DFT results

1. tetragonal Ga<sub>2</sub>Te<sub>5</sub> (space group I4/m), uniaxially strained by +2.25% along [100], zero transverse strain: r2SCAN meta-GGA energy relative to the unstrained cell 1.970 meV/atom, uniaxial stress, positive in tension 0.843 GPa
2. orthorhombic KAlSeTe (space group I2<sub>1</sub>2<sub>1</sub>2<sub>1</sub>), under uniaxial strain of +1.2% in the [010] direction: PBEsol+D3(BJ) (remark: doubtful: it relaxed to a cell whose proportions differ from the given one's by over 8%) energy relative to the unstrained cell 0.560 meV/atom, uniaxial stress, positive in tension 0.538 GPa
3. 9R-BaRuO<sub>3</sub>, under uniaxial strain of -0.8% in the [0001] direction: PET-MAD-S 1.6 (machine-learned potential) energy relative to the unstrained cell 0.458 meV/atom, uniaxial stress, positive in tension -1.358 GPa
4. BaCaAg2As2 (space group P-3m1), -1% biaxial strain in the (11-20) plane: GGA-PBEsol energy relative to the unstrained cell 1.689 meV/atom, mean in-plane stress, positive in tension -1.106 GPa
5. rhombohedral Sr<sub>2</sub>PtPd<sub>3</sub> (space group R-3m), biaxial ε<sub>∥</sub> = +1.6%, (10-10) plane: PET-MAD-S 1.6 (machine-learned potential) energy relative to the unstrained cell 4.450 meV/atom, mean in-plane stress, positive in tension 2.231 GPa
6. trigonal Cd<sub>2</sub>Zn<sub>4</sub>S<sub>3</sub>Se<sub>3</sub> (space group P3m1), biaxial ε<sub>∥</sub> = -0.5%, (10-10) plane: PET-OMAD-S (machine-learned potential) energy relative to the unstrained cell 0.386 meV/atom, mean in-plane stress, positive in tension -0.544 GPa
7. Ga2TeSe (space group R3m), -1.5% biaxial strain in the (0001) plane: SevenNet-l3i5+D3(BJ) (machine-learned potential) energy relative to the unstrained cell 2.900 meV/atom, mean in-plane stress, positive in tension -1.116 GPa
8. rhombohedral ordered Mg<sub>0.25</sub>Cd<sub>0.75</sub>S<sub>0.5</sub>Se<sub>0.5</sub> (space group R3m), biaxial ε<sub>∥</sub> = -2%, (0001) plane: r2SCAN meta-GGA energy relative to the unstrained cell 7.361 meV/atom, mean in-plane stress, positive in tension -2.882 GPa
9. orthorhombic LiRhF<sub>4</sub> (space group Cmmm), uniaxially strained by +2.4% along [010], zero transverse strain: PET-MAD-S 1.6 (machine-learned potential) energy relative to the unstrained cell 0.987 meV/atom, uniaxial stress, positive in tension 1.088 GPa
10. monoclinic AgCuGa<sub>2</sub>Te<sub>3</sub>S (space group Cm), biaxial ε<sub>∥</sub> = +3%, (001) plane: BEEF-vdW energy relative to the unstrained cell 7.443 meV/atom, mean in-plane stress, positive in tension 1.388 GPa
11. 4H-ZnS, uniaxially strained by +1% along [0001], zero transverse strain: DFT-LDA energy relative to the unstrained cell 0.736 meV/atom, uniaxial stress, positive in tension 1.635 GPa
12. rhombohedral ordered Sn<sub>0.4</sub>Si<sub>0.4</sub>Ge<sub>0.2</sub> (space group R3m), under uniaxial strain of -1.6% in the [0001] direction: GFN1-xTB (tight binding) energy relative to the unstrained cell 1.860 meV/atom, uniaxial stress, positive in tension -1.450 GPa
13. orthorhombic ordered Al<sub>0.75</sub>Ga<sub>0.25</sub>P<sub>0.5</sub>As<sub>0.5</sub> (space group Amm2), under uniaxial strain of +0.8% in the [100] direction: r2SCAN+D3(BJ) energy relative to the unstrained cell 0.552 meV/atom, uniaxial stress, positive in tension 1.030 GPa
14. tetragonal ordered Ba<sub>0.5</sub>Sr<sub>0.5</sub>CuSF (space group P4mm), [110]–[001] shear strain: +1.2%: PET-MAD-S 1.6 (machine-learned potential) energy relative to the unstrained cell 0.256 meV/atom, shear stress 0.428 GPa
15. tetragonal Sr<sub>4</sub>Sb<sub>2</sub>O (space group I4mm), under uniaxial strain of +1% in the [001] direction: SevenNet-0+D3(BJ) (machine-learned potential) (remark: doubtful) energy relative to the unstrained cell 0.531 meV/atom, uniaxial stress, positive in tension 0.567 GPa
16. Rb2Sc2F4Br3Cl (space group I4mm), -3% biaxial strain in the (001) plane: GGA-PBEsol energy relative to the unstrained cell 19.05 meV/atom, mean in-plane stress, positive in tension -4.468 GPa
17. wurtzite-stannite Ag<sub>2</sub>ZnSiS<sub>4</sub>, biaxial ε<sub>∥</sub> = -1%, (001) plane: PET-OMat-S (machine-learned potential) energy relative to the unstrained cell 1.376 meV/atom, mean in-plane stress, positive in tension -1.064 GPa
18. rock-salt MgSe, under uniaxial strain of +2.4% in the [001] direction: r2SCAN meta-GGA energy relative to the unstrained cell 3.601 meV/atom, uniaxial stress, positive in tension 2.255 GPa
19. rhombohedral ordered In<sub>0.25</sub>Ga<sub>0.75</sub>P<sub>0.5</sub>Sb<sub>0.5</sub> (space group R3m), [11-20]–[1-100] shear strain: +4.5%: PET-OMAD-S (machine-learned potential) energy relative to the unstrained cell 4.118 meV/atom, shear stress 1.123 GPa
20. Rb2MgGeTe4 (space group I-42m), +1.6% biaxial strain in the (100) plane: r2SCAN meta-GGA energy relative to the unstrained cell 2.369 meV/atom, mean in-plane stress, positive in tension 0.647 GPa
21. tetragonal AlBP<sub>2</sub> (space group P-4m2), under uniaxial strain of -1% in the [110] direction: GGA-PBEsol energy relative to the unstrained cell 0.653 meV/atom, uniaxial stress, positive in tension -1.226 GPa
22. triclinic ScBi<sub>2</sub>SbS<sub>6</sub> (space group P1), under uniaxial strain of -1.2% in the [001] direction: r2SCAN meta-GGA energy relative to the unstrained cell 0.540 meV/atom, uniaxial stress, positive in tension -0.564 GPa
23. tetragonal Sc<sub>3</sub>CoIn<sub>2</sub> (space group P4/mmm), biaxial ε<sub>∥</sub> = -2.4%, (110) plane: PET-OMat-S (machine-learned potential) energy relative to the unstrained cell 11.71 meV/atom, mean in-plane stress, positive in tension -4.106 GPa
24. GaAl7N8 (space group Cmmm), +2% biaxial strain in the (001) plane, other dimensions held: GGA-PBEsol energy relative to the unstrained cell 13.62 meV/atom, mean in-plane stress, positive in tension 12.61 GPa
25. cubic CuAl (space group Pm-3m), biaxial ε<sub>∥</sub> = +1.6%, (001) plane: BEEF-vdW (remark: doubtful) energy relative to the unstrained cell -5.751 meV/atom
26. tetragonal ordered Cs<sub>0.5</sub>K<sub>0.25</sub>Rb<sub>0.25</sub>CaSb (space group I4mm), under uniaxial strain of -1% in the [100] direction: MACE-MPA-0 (machine-learned potential) energy relative to the unstrained cell 0.417 meV/atom, uniaxial stress, positive in tension -0.327 GPa
27. C (space group Fd-3m), -2.4% uniaxial strain along [111]: PET-OMat-S (machine-learned potential) energy relative to the unstrained cell 12.39 meV/atom, uniaxial stress, positive in tension -29.59 GPa
28. orthorhombic InNbO<sub>4</sub> (space group Pnc2), biaxial ε<sub>∥</sub> = -2.4%, (001) plane: PET-OMat-S (machine-learned potential) energy relative to the unstrained cell 11.74 meV/atom, mean in-plane stress, positive in tension -6.139 GPa
29. orthorhombic BaCaBeSb<sub>2</sub> (space group Cmc2<sub>1</sub>), biaxial ε<sub>∥</sub> = +1.6%, (100) plane: r2SCAN meta-GGA energy relative to the unstrained cell 3.393 meV/atom, mean in-plane stress, positive in tension 1.104 GPa
30. monoclinic Sr<sub>2</sub>Sc<sub>3</sub>InO<sub>8</sub> (space group Cm), biaxial ε<sub>∥</sub> = +0.75%, (100) plane: GGA-PBEsol energy relative to the unstrained cell 1.156 meV/atom, mean in-plane stress, positive in tension 1.941 GPa
31. monoclinic SnSi<sub>4</sub>Ge<sub>2</sub>C (space group Cm), biaxial ε<sub>∥</sub> = -4.5%, (001) plane: optPBE-vdW (remark: doubtful) energy relative to the unstrained cell 34.31 meV/atom
32. BaSrAg4Ge2Si2 (space group Amm2), +4.5% biaxial strain in the (001) plane, other dimensions held: SevenNet-l3i5 (machine-learned potential) energy relative to the unstrained cell 28.95 meV/atom, mean in-plane stress, positive in tension 4.111 GPa